Simulation summary

Within ωB97X-D3(BJ), gaseous IF5⁻ (doublet, anion of: iodine pentafluoride) is found to have a stockholder (Hirshfeld) charge on I of 0.68 e, a lowest F Hirshfeld atomic charge of -0.39 e, a most positive F net atomic charge by Hirshfeld partitioning of -0.32 e, a Hirshfeld spin density on I of 0.48, a lowest integrated spin density on a single F atom (Hirshfeld partitioning) of 0.04 and a maximum Hirshfeld spin population on a single F atom of 0.35.
Within ωB97X-D3(BJ), gaseous IBr⁺ (doublet, cation of: iodine monobromide) is found to have a stockholder (Hirshfeld) charge on I of 0.67 e, a stockholder (Hirshfeld) charge on Br of 0.33 e, a Hirshfeld spin density on I of 0.67 and a Hirshfeld spin density on Br of 0.33.
gaseous IF5⁺ (doublet, cation of: iodine pentafluoride) was studied in ωB97X-D3(BJ), where its stockholder (Hirshfeld) charge on I equals 1.21 e, its lowest F Hirshfeld atomic charge equals -0.05 e, its most positive F net atomic charge by Hirshfeld partitioning equals -0.02 e, its Hirshfeld spin density on I equals 0.32, its lowest integrated spin density on a single F atom (Hirshfeld partitioning) equals -0.01 and its maximum Hirshfeld spin population on a single F atom equals 0.17.
gaseous IF⁻ (doublet, anion of: iodine monofluoride) was studied in ωB97X-D3(BJ), where its stockholder (Hirshfeld) charge on I equals -0.49 e, its stockholder (Hirshfeld) charge on F equals -0.51 e, its Hirshfeld spin density on I equals 0.69 and its Hirshfeld spin density on F equals 0.31.